Computed values

At the harmonic transition-state theory on rev-vdW-DF2 level, the splitting of Ir acetylacetonate, Ir(acac)*, into Ir* and acac* on Ir(100) (acac: acetylacetonate) (remark: this method missed its lab check on barriers; no saddle was found on the path) shows a log10 of the forward rate constant in s⁻¹ at 200 °C of 5.3, a log10 of the forward rate constant in s⁻¹ at 300 °C of 6.9, a log10 of the forward rate constant in s⁻¹ at 400 °C of 8.1 and a log10 of the backward rate constant in site⁻¹ s⁻¹ at 300 °C and unit coverages of 7.7.

According to r2SCAN with semicore states, a Ga atom (bonded to 4 O at 1.82 to 1.90 Å) (the lower in coupling of 2 such) in a-Ga-Zn-O (cation ratio Ga:Zn = 1:1) (quenched, defect-free, sample ID 7) (remark: such values missed their lab check; a learned potential made the glass) has a ⁷¹Ga NMR quadrupolar coupling parameter C_Q of 23.9 MHz.

According to RPBE//r2SCAN+rVV10, the etch step (*Si)(*SiH)2SiH + H2O(g) + H2O(g) → (*SiH)2SiH(OH) + *SiH + H2O(g) (H2O breaking the Si-Si back bond, with a second H2O as the proton's relay) on Si(110) surface with each topmost Si atom bonded to one H atom (supercell cross-section 1.25 nm²) (remark: r2SCAN+rVV10 missed its lab check on barriers; a higher saddle may lie on the way; a lower path may exist; the saddle covers only a later part of the step; the saddle covers only part of the step) has a backward barrier from the surface-bound products of 2.00 eV.

According to hybrid DFT (HSE06), I_Sb in aluminum antimonide (remark: spin-orbit coupling matters here, and is left out) has a transition level (2+/0) above Ev of 1.19 eV and a transition level (2+/0) below Ec of 0.56 eV.

At the DFT (r2SCAN) level, Sc on Hf's site next to Zr on Hf's site in monoclinic HfO2 (P21/c) (charge -1) (remark: such values missed their lab check) shows an O 1s binding energy shift relative to defect-free bulk in the initial-state approximation (single atom 0.6 Å from the defect centre) of -0.44 eV, an O 1s binding energy shift relative to defect-free bulk in the initial-state approximation (single atom 2.3 Å from the defect centre) of -0.40 eV, an O 1s binding energy shift relative to defect-free bulk in the initial-state approximation (single atom 2.4 Å from the defect centre) of -0.16 eV, an O 1s binding energy shift relative to defect-free bulk in the initial-state approximation (single atom 2.5 Å from the defect centre) of -0.44 eV, an average change in oxygen 1s binding energy from its perfect-crystal value for 2 atoms 2.9 Å from the defect center (initial-state approximation) of -0.15 eV and an initial-state O 1s core-level binding-energy shift relative to the perfect crystal (single atom 3.0 Å from the defect center, lower value of the 2 inequivalent sites at that distance) of -0.44 eV.

At the hybrid DFT (HSE06) level, the (C_O–C_O) defect complex in baddeleyite (zirconia) (charge +1, spin 1/2, on the O site with 3 Zr at a mean 2.09 Å and the O site with 3 Zr at a mean 2.09 Å, about C1 symmetry, nucleus: Zr with 6 O at 2.04 to 2.29 Å and 1 C at 2.36 Å, 3.27 Å from the atom with the most spin) (remark: hardly checked against measurements for such a metal; the orbital term is left out, and may be large; the isotropic part lacks core polarization) shows a ⁹¹Zr dipolar hyperfine term T (A∥ = a_iso + 2T) of -4.57 MHz.

According to one-shot HSE06 on r2SCAN+rVV10 orbitals and geometries, a free-standing (100) film of 8 cation layers cut from tetragonal (P42/nmc) Hf0.5Zr0.5O2 (indexed on a 3.6 × 3.6 × 5.2 Å cell, Hf and Zr in alternate planes, with 3 HF taken up on each face per 37 Å² cell) (remark: not checked against measurements; it may have no barrier to the lower form; only metastable) has a surface energy σ (mean of both faces, relative to the crystal and free HF at 0 K) of -0.84 J m-2 and an energy with respect to the bulk monoclinic (P21/c) phase and isolated HF at 0 K of -116.3 meV per cation.

At the DD-PBE0 on HSE06 geometries level, V_O in zircon-type ZrSiO4 (charge +1, spin 1/2, about Cs symmetry, nucleus: O with 1 Si at 1.63 Å and 2 Zr at 2.16 to 2.23 Å, 3.51 Å from the atom with the most spin, mean of 2 alike) (remark: this charge is never the stable one) shows a ¹⁷O isotropic hyperfine coupling constant of -5.11 MHz, an anisotropic ¹⁷O hyperfine coupling constant b (A∥ = a + 2b) of -2.39 MHz, a ¹⁷O quadrupolar coupling constant CQ of -2.45 MHz and a Voronoi spin population of the atom of 0.025 electrons.

At the DFT (r2SCAN) level, an O atom (bonded to 2 Ga and 1 Zn; 3.59 Å from the defect) at an O vacancy (charge +2; the missing O was bonded to 2 Ga and 2 Zn; nearest metals Ga at 2.1 Å, Zn at 2.2 Å, Ga at 2.4 Å, Ga at 3.5 Å and Zn at 3.5 Å) in a-Ga-Zn-O (cation ratio Ga:Zn = 2:1) (remark: not checked against measurements; a learned potential made the glass; includes a lasting rearrangement of the glass; without the cell's charged background, about 0.2 eV higher per unit of positive charge; with the core hole its sign may differ) shows an initial-state ΔBE(O 1s) vs. the O mean in the defect-free film of 0.18 eV and a defect-induced initial-state shift in the O 1s binding energy of the same atom of -0.31 eV.

According to harmonic transition-state theory on r2SCAN+rVV10//rev-vdW-DF2, SiH3Cl* → SiH2Cl* + H* on the Si-terminated TaSi2(10-12) surface with 3.9 N(CH3)2/nm² preadsorbed (cell cross-section 1.53 nm^2) (remark: the same calculation in rev-vdW-DF2 missed its lab check on clean surfaces' barriers; the saddle has no imaginary mode on a rigid slab; the layer rearranges into a higher form than its reference, and a lower one may exist; any barrier to entering the layer is left out) has a log10(sr) at 300 °C, with sr the reactive sticking coefficient without blocking by the layer of -2.7.

According to r2SCAN ΔSCF on HSE06 geometries, a Ga atom (bonded to 3 O at 1.83 to 1.94 Å and 1 In at 2.64 Å; 2.3 Å from the defect's centre; 6.8 Å into the amorphous InGaZnO4 from the other interface) at an O vacancy with added 2 H (charge +2; 5.1 Å into the amorphous InGaZnO4 from the interface) in a stack of a-HfO2/a-InGaZnO4 stack (remark: atoms' shifts narrowly missed their lab check; one small model of the interface; includes a wider rearrangement of the stack; the passivant doesn't stay bonded at the defect) has an EB(Ga 2p, with defect) − EB(Ga 2p, same atom without defect) of 0.24 eV.

At the DFT (r2SCAN) level, diffusion of the pair of substitutional S and a vacancy on Si sites along the (114)[1-10] symmetric tilt grain boundary in C11b MoSi2 (remark: not checked against measurements) shows an Em along [1-10] of 2.17 eV, an Em along [22-1] of 3.49 eV, a lowest activation energy for migration along the boundary minus that in the bulk of 1.02 eV and a migration barrier in the easiest direction minus the bulk's, plus the segregation energy of -1.53 eV.